Simulation summary

Ti₄Mn₃Ir in Pmmm was studied in r2SCAN (remark: doubtful), where its density of states within about 0.4 eV of the Fermi level equals 0.640 states/eV per atom, its spin polarisation near the Fermi level equals -68.23 %, its shear modulus (Hill average) equals 79.41 GPa, its Young's modulus (Hill average) equals 202.2 GPa, its largest spin moment on one atom equals 1.514 μB and its Poisson's ratio (Hill average) equals 0.273.
Sb substituting for Ir in L10 VIr in P4/mmm (1 in 16) was studied in r2SCAN+SOC, where its substitution energy equals 0.96 eV.
Within LDA, a (001)-oriented slab of Mo₂Pd₃ (about 10 Å thick ({100} on the underlying cubic axes)) is found to have a density of states within about 0.2 eV of the Fermi level of 0.877 states/eV per atom.
Within PBEsol, Mg₈Ag₆Sn in R3̄ is found to have a bulk modulus of 59 GPa.
A (311)-oriented slab of IrSn₂ (about 8 Å thick) was studied in PBEsol, where its work function equals 4.60 eV.
Substitutional fluorine on the oxygen site (site 2 of 3) in tantalum(V) oxide (Ta₂O₅) in Cmmm (5% F) was studied in PBEsol, where its lattice constant a equals 3.845 Å, its lattice constant b equals 12.98 Å, its lattice constant c equals 3.885 Å, its mean distance from the doped site to its 2 nearest neighbours equals 2.028 Å and its change in volume per atom equals 0.367 %.
Within r2SCAN, a neutral nickel-site vacancy (site 3 of 4) in TaNi₉Sb₂ in P4/mmm (48-atom cell) is found to have a mean outward shift of the defect site's first shell of neighbours of -0.002 Å and a largest shift of a host atom of 0.058 Å.
Within r2SCAN, scandium orthotantalate (ScTaO₄) in P2₁ is found to have a lattice constant a of 5.021 Å, a lattice constant b of 5.069 Å, a lattice constant c of 5.233 Å and a β of the conventional cell of 99.49 °.
Within PBEsol, the (100) surface of Nb2CuSi2 in Immm (5.5 Å film) is found to have a density of states within about 0.2 eV of the Fermi level of 1.132 states/eV per atom.
Within LDA, the (010) surface of Ca2Bi3 in C2/m (9.0 Å film) is found to have a density of states within about 0.2 eV of the Fermi level of 0.509 states/eV per atom.
The (100) face of Cs₂AgCuBr₆ in I4/mmm (11.1 Å film) was studied in PBEsol, where its surface energy equals 0.17 J/m2.
A neutral tellurium-site vacancy in ordered InTe₀.₅Se₀.₅ in R3̄m (28-atom cell, from the pure elements) was studied in PET-OMat-S (machine-learned potential), where its defect formation energy equals 1.16 eV.